Crystal; System; Method; Remark; Shortest C–Al bond length between adsorbate and surface [Å]; Shortest N–Al bond length between adsorbate and surface [Å]; Largest Al-C bond length inside the adsorbate [Å]; Longest carbon-carbon bond length in the adsorbate [Å]; Largest Al-N bond length inside the adsorbate [Å]; Largest C-N bond length inside the adsorbate [Å]
Al(CH3CH(CH2)CH3)2(iPr-amd) adsorbed on Al/Cu-terminated η2-CuAl(001) (axes b < c < a); iPr-amd: N,N'-diisopropylacetamidinate; rev-vdW-DF2; some starts fell apart, so it may be short-lived; 2.10; 2.02; 2.51; 1.55; 2.00; 1.58